According to HSE06 on r2SCAN geometries, Si3Ge (P-4m2) with Ga on 4.17% of the Si sites (1.5×10²¹ cm⁻³) (ordered alloy, periodic array of neutral dopants, site beside 2 Si and 2 Ge, at the undoped r2SCAN lattice, site symmetry mm2, no spin-orbit coupling) (remark: not checked against measurements; another form is close in energy, and other methods may prefer it) has a dopant-induced VB edge shift (host-core reference) of 0.210 eV, a band-unfolding weight of the VBM state of 94 %, a Ga share of the VB edge of 6.6 %, a change in CBM energy due to doping, with the host atom cores as reference of 0.089 eV, a conduction-band-edge spectral weight after doping of 99 % and a Ga contribution to the conduction band minimum of 2.7 %.
According to rev-vdW-DF2, the band of the bend of CH bonded to two C (mixed with the skeletal bend at C bonded to two C and Si; the 6th highest in wavenumber of 7 such; one mode per cell) at the reacting site after the step O-H* + SiPh(OMe)3 → O-SiPh(OMe)2* + MeOH on OH-terminated α-cristobalite SiO2(101) with 4.9 single Si-OH groups per nm² (cell covering 1.6 square nanometres) (remark: not checked against measurements; the product may have lower forms) has an out-of-plane IR intensity per cell of 1.6 km/mol.